With LDA, we obtain for HfS (I4_1md, #109) (remark: without LO-TO splitting) an ω_max(Γ) of 368 1/cm.

With r2SCAN+D3(BJ), we obtain for CaSrS2 (P4/mmm, #123) (+1.5% biaxial strain in the (001) plane) an average volume per atom of 26 A^3/atom.